Computed values

When cubic BaO(100) on cubic Si(111), fit 4 is calculated with r2SCAN+rVV10 with HSE06 band edges, the barrier height for holes going from BaO to Si is -1.25 eV and the barrier height for electrons going from Si to BaO is 0.865 eV. We ran r2SCAN+rVV10 with HSE06 band edges on perovskite GdScO3(001) on tetragonal BaTiO3(110) (remark: 4f levels left out) and found that its barrier height for holes going from GdScO3 to BaTiO3 is 0.404 eV and its barrier height for electrons going from BaTiO3 to GdScO3 is 3.40 eV. We ran r2SCAN+rVV10 with HSE06 band edges on I4/mmm Sm2O2Te(103) on Fm-3m CsF(110) (remark: 4f levels left out) and found that its barrier height for holes going from Sm2O2Te to CsF is 5.23 eV and its barrier height for electrons going from CsF to Sm2O2Te is -0.0913 eV. When Fm-3m CaF2(110) on C2/m AlNbO4(20-1), fit 2 is calculated with r2SCAN+rVV10 with HSE06 band edges, the barrier height for holes going from CaF2 to AlNbO4 is -3.36 eV and the barrier height for electrons going from AlNbO4 to CaF2 is 1.01 eV.